DFT results

formula, symmetry, system, lab value, functional, remark, result
monoclinic Ca2TiWO6, "P2_1/c, No. 14", -, -, r2SCAN+U, -, bulk modulus 187 GPa
monoclinic YAl3N4, "Cm, No. 8", -, -, HSE, -, computed band gap 3.7 eV
rhombohedral Hf3N, "R-3c, No. 167", (01-12) facet, -, r²SCAN, -, surface energy 2.2 J/m²
cubic LiBa4Sb3O12, "Im-3m, No. 229", -, -, HSE, -, computed band gap 3.5 eV
K2SO4, Pnma, -, "density = 2.66 g/cm³ (arcanite, 298 K)", r²SCAN, -, density 2.69 g/cm³; energy above competing phases -201 meV/atom; cohesive energy 4.34 eV/atom
rhombohedral TmOCl, "R-3m, No. 166", -, -, vdW-DF3-opt2, -, volume 18 Å³ per atom
trigonal tungsten hexaazide, "P-3, No. 147", Na interstitial defect, -, "the study of a defect (r2SCAN+rVV10, against HSE06's band edges)", -, "defect's formation energy in mid-gap, under the growth that favours it -2.48 eV; interstitial's formation energy in mid-gap, from its element -3.44 eV"
Be, P63/mmc, (0001) surface, -, RPBE, -, adsorption energy of H by RPBE -0.40 eV; adsorption energy of OH by RPBE -0.85 eV; adsorption energy of H less that of OH by RPBE 0.46 eV
monoclinic Bi24OsTe23Se24, "Cm, No. 8", -, -, r2SCAN+rVV10, the magnetic order is undecided, net magnetic moment 0.0 μB per atom
K2DyCl5, Pnma, -, -, r2SCAN+rVV10, -, shear modulus 15 GPa; Young's modulus 37 GPa
Ba2Sn3O8, C2/m, atoms: as cut, -, G0W0 from r2SCAN, -, computed band gap by G0W0 4.43 eV
B2 ScAl, Pm-3m, (211) surface, -, r2SCAN+rVV10, -, work function 3.5 eV
Ca7ZnSc16Se32, C2/m, -, -, r²SCAN, -, shear modulus 33 GPa; Young's modulus 81 GPa
tetragonal KPd4Sn2, "I4/mcm, No. 140", -, -, r²SCAN, -, formation energy -0.5 eV per atom
Sr2GaSe4, P21/c, -, -, HSE, -, computed least direct gap 1.67 eV; computed band gap with spin-orbit coupling 1.65 eV
cubic In32SbP31, "P-43m, No. 215", spin-restricted, -, r2SCAN+rVV10, -, density 4.79 g/cm³; cohesive energy 3.43 eV/atom
trigonal Co2AlSi2, "P-3m1, No. 164", -, -, r²SCAN, -, density 5.55 g/cm³; energy above competing phases 31 meV/atom; cohesive energy 4.93 eV/atom; states at Fermi level 0.28 per eV per atom
monoclinic lithium magnesium orthosilicate, "Pc, No. 7", (0 1 0) facet, -, r2SCAN+rVV10, -, semilocal electron affinity 0.54 eV; semilocal ionisation energy 6.33 eV
TaMn2B4, Immm, (112) surface, -, r²SCAN, "on (112), nearest to B", energy of H2's fragments side by side in r2SCAN -0.94 eV
stannite-type copper zinc germanium sulfide, -, -, -, NEVPT2, -, energy of Co²⁺'s ⁴T1(F) band 0.921 eV; energy of Co²⁺'s ⁴T1(P) band 2.41 eV
orthorhombic Y3GaO6, "Cmc2_1, No. 36", -, -, r2SCAN+rVV10, -, density 5.46 g/cm³; energy above competing phases -2 meV/atom; cohesive energy 6.82 eV/atom
tetragonal Ba3Ga2O6, "I4/mmm, No. 139", -, -, HSE, -, computed band gap 2.4 eV
triclinic Sr2BiV3O11, "P-1, No. 2", (1 0 0) facet, -, r2SCAN+U, -, surface energy 0.5 J/m²
Hf5AgSn3, P63/mcm, -, -, r2SCAN+rVV10, -, density 12.05 g/cm³; energy above competing phases 25 meV/atom; cohesive energy 5.62 eV/atom; states at Fermi level 0.61 per eV per atom
tetragonal MnCo4, "I4/m, No. 87", -, -, r²SCAN, -, size of the spin polarisation at Fermi level 57 %
Cs8Hg7MnH8F48, Cm, -, -, r²SCAN, -, shear modulus 7 GPa; Young's modulus 19 GPa
Sc3AgN, I4/mcm, (110) surface, -, r²SCAN, -, surface energy 1.4 J/m²
Ca12RuV7O32, P1, -, -, r²SCAN, -, formation energy -3.0 eV per atom
tetragonal Hg2SnSiP4, "I-4, No. 82", (1 2 1) facet, -, r2SCAN+rVV10, -, surface energy 0.8 J/m²
tetragonal Ga2GeTe, "I-42d, No. 122", -, -, G0W0 from r2SCAN (with r2SCAN's spin-orbit coupling added), -, computed least direct gap by G0W0 with spin-orbit coupling 0.90 eV; computed excess of the least direct gap over the band gap by G0W0 with spin-orbit coupling 0.00 eV
hexagonal MgTa2N3, "P6_3/mcm, No. 193", F interstitial defect, -, "the study of a defect (r2SCAN, against HSE06's band edges)", -, "defect's formation energy in mid-gap, under the growth that favours it 6.17 eV; interstitial's formation energy in mid-gap, from its element 1.39 eV"
orthorhombic MgV2O5, "Cmcm, No. 63", "(0 1 0) facet, on: cation", -, r2SCAN+U, -, adsorption energy of CO on a metal or metalloid ion -0.65 eV; adsorption energy of H2O on a metal or metalloid ion -1.70 eV; adsorption energy of CO on a metal or metalloid ion less that of H2O 1.04 eV